Calculations on the recoil ejection of TiCl2 from the surface of initially clean TiN(100) in which N is replaced by 3 Cl, 2.8 per square nanometre (TiCl$_{2}$ (bridging ligands included) given a 11.29 eV kick normal to and out of the surface, 3 Ti-N and 5 Cl-Ti bonds to the surface, Ti lying 2.69 Å below the top atom, 0.71 nm² lateral cell, 0 K, one MD run) with r²SCAN molecular dynamics yield a TiCl$_{2}$ kinetic energy perpendicular to the surface at 376.16 fs of 0.45 eV.